We ran DFT (PBEsol) on neutral antisite Sc on the La sublattice (ScLa) in LaScZn4 intermetallic (F-43m, cubic) (calculated in a cell of 24 atoms) and found that its electronic DOS in a window of about ±0.4 eV centered on the Fermi energy is 0.770 states/eV per atom.
When Cd substituting for Ag (site 1 of 3) in Ag5Cu4 (R3) (1 in 20) is calculated with MS0, the electronic DOS in a window of about ±0.4 eV centered on the Fermi energy is 0.281 states/eV per atom.
When a neutral H interstitial in MnFePt2Ni12 (P4/mmm) (32-atom cell) is calculated with SOGGA11, the electronic DOS in a window of about ±0.4 eV centered on the Fermi energy is 1.406 states/eV per atom, the total magnetization of the cell is 25.64 Bohr magnetons and the largest on-site spin moment is 3.003 Bohr magnetons.
When a Ni atom occupying an Al lattice site (NiAl) in YPd2Al3 intermetallic (P6/mmm, hexagonal) (on 1 of 18 sublattice sites) is calculated with r2SCAN meta-GGA, the electronic DOS in a window of about ±0.4 eV centered on the Fermi energy is 0.437 states/eV per atom.
When neutral antisite In on the Ag sublattice (InAg) in AgInGa2 intermetallic (P4/mmm, tetragonal) (calculated in a cell of 32 atoms) is calculated with DFT (PBEsol), the electronic DOS in a window of about ±0.4 eV centered on the Fermi energy is 0.366 states/eV per atom.
We ran DFT (PBEsol) on a neutral Zr vacancy in Zr2V3Ir (P63/mmc) (36-atom cell) and found that its electronic DOS in a window of about ±0.4 eV centered on the Fermi energy is 1.178 states/eV per atom.
We ran optB88-vdW on a neutral O interstitial in TiCuAl5 (R3m) (28-atom cell) and found that its electronic DOS in a window of about ±0.4 eV centered on the Fermi energy is 0.545 states/eV per atom.
When a neutral Si monovacancy (VSi) (site 1 of 4) in hafnium titanium silicide (HfTiSi4) (Pmma, orthorhombic) (calculated in a cell of 48 atoms) is calculated with DFT (PBEsol), the electronic DOS in a window of about ±0.4 eV centered on the Fermi energy is 0.260 states/eV per atom.
When Pb substituting for Pt in FeCoPtNi5 (P4/mmm) (1 in 4) is calculated with DFT (PBEsol), the electronic DOS in a window of about ±0.4 eV centered on the Fermi energy is 1.086 states/eV per atom, the degree of spin polarisation around E_F is -52.84 %, the total magnetization of the cell is 30.13 Bohr magnetons and the largest on-site spin moment is 2.839 Bohr magnetons.
When Y5Sn3 intermetallic (I4/mcm, tetragonal) is calculated with MS-B86bl, the electronic DOS in a window of about ±0.4 eV centered on the Fermi energy is 0.983 states/eV per atom.
We ran r2SCAN+rVV10 on a Ti atom occupying a Sc lattice site (TiSc) (next to 4 Ni, 1 Pd and 3 Zn) in Sc4PdNi2Zn intermetallic (R-3m, rhombohedral) (on 1 of 16 sublattice sites) and found that its electronic DOS in a window of about ±0.4 eV centered on the Fermi energy is 0.699 states/eV per atom.
We ran HSE06 hybrid DFT on a N atom occupying a Te lattice site (NTe) in rock salt GaTe (on 1 of 16 sublattice sites) and found that its electronic DOS in a window of about ±0.4 eV centered on the Fermi energy is 0.331 states/eV per atom.
We ran HSE12 on niobium selenide (NbSe2) (P6_3/mmc, hexagonal) and found that its electronic DOS in a window of about ±0.4 eV centered on the Fermi energy is 0.485 states/eV per atom.
We ran SCAN+rVV10 on a Rh atom occupying an Ir lattice site (RhIr) in CrFe4Ir intermetallic (F-43m, cubic) (on 1 of 4 sublattice sites) and found that its electronic DOS in a window of about ±0.4 eV centered on the Fermi energy is 0.824 states/eV per atom, its degree of spin polarisation around E_F is 21.45 %, its total magnetization of the cell is 60.38 Bohr magnetons and its largest on-site spin moment is 3.129 Bohr magnetons.
We ran HSE06 hybrid DFT on a neutral Pt vacancy in MgPtSn (F-43m) (24-atom cell) and found that its electronic DOS in a window of about ±0.4 eV centered on the Fermi energy is 0.375 states/eV per atom.
When MAX-phase GaNb2C is calculated with HSE06 hybrid DFT, the electronic DOS in a window of about ±0.4 eV centered on the Fermi energy is 0.315 states/eV per atom.
When a neutral Cu monovacancy (VCu) in quadruple perovskite Cu3Fe4YO12 (Im-3, cubic) (calculated in a cell of 40 atoms) is calculated with r2SCAN+rVV10 (remark: doubtful), the electronic DOS in a window of about ±0.4 eV centered on the Fermi energy is 0.227 states/eV per atom, the degree of spin polarisation around E_F is 12.29 %, the total magnetization of the cell is 26.57 Bohr magnetons and the largest on-site spin moment is 3.204 Bohr magnetons.
When Y2PdAg (P4/mmm) is calculated with r2SCAN+SOC, the electronic DOS in a window of about ±0.4 eV centered on the Fermi energy is 0.658 states/eV per atom.
When a neutral Ge vacancy in La5Ge2Te (Fmmm) (32-atom cell) is calculated with HSE06 hybrid DFT, the electronic DOS in a window of about ±0.4 eV centered on the Fermi energy is 0.931 states/eV per atom.
When a Sc atom occupying a Zr lattice site (ScZr) (3-fold site) in AlZr3C2 MAX phase (P6_3/mmc, hexagonal) (16.7% Sc-doped) is calculated with HSE06 hybrid DFT, the electronic DOS in a window of about ±0.4 eV centered on the Fermi energy is 0.273 states/eV per atom.
We ran HSE06 hybrid DFT on magnesium manganese telluride (MgMn2Te4) (I4_1/amd, tetragonal) and found that its electronic DOS in a window of about ±0.4 eV centered on the Fermi energy is 0.323 states/eV per atom, its degree of spin polarisation around E_F is 96.81 % and its largest on-site spin moment is 4.438 Bohr magnetons.
When a P atom occupying a N lattice site (PN) in calcium zinc nitride (Ca3ZnN) (Pm-3m, cubic) (on 1 of 8 sublattice sites) is calculated with HSE06 hybrid DFT, the electronic DOS in a window of about ±0.4 eV centered on the Fermi energy is 0.435 states/eV per atom.
When BaCoGa6 intermetallic (P4/mmm, tetragonal) is calculated with r2SCAN+rVV10, the electronic DOS in a window of about ±0.4 eV centered on the Fermi energy is 0.487 states/eV per atom.
We ran r2SCAN meta-GGA on B2 CuBe and found that its electronic DOS in a window of about ±0.4 eV centered on the Fermi energy is 0.248 states/eV per atom.